Computed values

Rb2MnNp2S6 in No. 12 by r2SCAN+rVV10 -> density of states effective mass for electrons 20 m0, N_C (300 K) 2.2e+21 cm^-3, energy separation to the next conduction band of the same spin 0.01 eV, hole effective mass m_h* 29 m0, hole DOS effective mass 11 m0, effective density of states at the valence band edge at room temperature 9.4e+20 cm^-3
C32H26N2O4 in No. 2 by r2SCAN+rVV10 -> density of states effective mass for electrons 2.1 m0, N_C (300 K) 7.6e+19 cm^-3, energy separation between the two lowest conduction bands 1.37 eV, hole effective mass m_h* 2.9 m0, hole DOS effective mass 5.2 m0, effective density of states at the valence band edge at room temperature 2.9e+20 cm^-3
CuMnV4O12 in C2 by r2SCAN+U -> density of states effective mass for electrons 2.8 m0, N_C (300 K) 1.2e+20 cm^-3, energy separation to the next conduction band of the same spin 1.18 eV, E_CBM(opposite spin) − E_CBM 1.40 eV, hole effective mass m_h* 18 m0, hole DOS effective mass 12 m0
TiCoCuSn in No. 216 by r2SCAN -> density of states effective mass for electrons 1.5 m0, N_C (300 K) 4.7e+19 cm^-3, energy separation to the next conduction band of the same spin 0.58 eV, hole effective mass m_h* 1.9 m0, hole DOS effective mass 4.3 m0, effective density of states at the valence band edge at room temperature 2.2e+20 cm^-3